compound; system; theory; remark; result
amorphous Ga-Zn oxide (Ga:Zn = 1:2); Zn atom (bonded to 4 O at 1.91 to 2.15 Å), defect-free, quenched sample 5; r2SCAN with semicore states; "such values missed their lab check; a learned potential made the glass; the sign means little, as η is near 1"; quadrupole coupling C_Q of ⁶⁷Zn 25.2 MHz
amorphous gallium-zinc oxide (1:5 Ga:Zn); Zn atom (bonded to 4 O at 1.96 to 2.05 Å), defect-free, melt-quenched sample 5; r2SCAN with semicore states; "such values missed their lab check; a learned potential made the glass"; quadrupole coupling C_Q of ⁶⁷Zn 20.4 MHz
amorphous indium-zinc oxide (1:5 In:Zn); "Zn atom (bonded to 4 O; 3.95 Å from the defect) at interstitial H (charge -1; as H on metal; nearest metals Zn at 1.6 Å, In at 1.9 Å, Zn at 2.2 Å, Zn at 3.1 Å and In at 3.2 Å)"; LAK on r2SCAN geometries; "such values missed their lab check; a learned potential made the glass; usually not the lowest form at this charge; includes a lasting rearrangement of the glass; the sign means little, as η is near 1"; quadrupole coupling C_Q of ⁶⁷Zn 23.2 MHz
amorphous Ga-Zn oxide (Ga:Zn = 2:1); "Zn atom (bonded to 4 O; 3.87 Å from the defect) at interstitial H (charge -1; as H on metal; nearest metals Ga at 1.5 Å, Zn at 2.2 Å, Ga at 2.7 Å, Ga at 3.2 Å and Zn at 3.7 Å)"; LAK on r2SCAN geometries; "such values missed their lab check; a learned potential made the glass; usually not the lowest form at this charge"; quadrupole coupling C_Q of ⁶⁷Zn 34.2 MHz
amorphous In-Zn oxide (In:Zn = 1:2); "Zn atom (with a share of the trapped electrons; neighbours O at 1.94, 1.97 and 2.07 Å; nearest metal Zn at 2.51 Å; 1.54 Å from the defect) at an O vacancy (charge 0; the missing O was bonded to 2 In and 2 Zn; nearest metals Zn at 1.5 Å, Zn at 1.6 Å, In at 2.3 Å, In at 2.6 Å and Zn at 2.9 Å)"; LAK on r2SCAN geometries; "such values missed their lab check; a learned potential made the glass; the sign means little, as η is near 1"; "quadrupole coupling C_Q of ⁶⁷Zn 15.4 MHz; field-gradient asymmetry η 0.89"
amorphous indium-zinc oxide (1:3 In:Zn); "Zn atom (bonded to 4 O; 2.49 Å from the defect) at interstitial H (charge -1; as a hydroxyl; nearest metals In at 2.5 Å, Zn at 2.5 Å, Zn at 2.6 Å, Zn at 2.6 Å and Zn at 2.7 Å)"; LAK on r2SCAN geometries; "such values missed their lab check; a learned potential made the glass; it may ionize in a larger cell; metals trap two of the electrons, and in HSE06 such forms are almost never as stable as charge +1; includes a lasting rearrangement of the glass"; quadrupole coupling C_Q of ⁶⁷Zn -21.4 MHz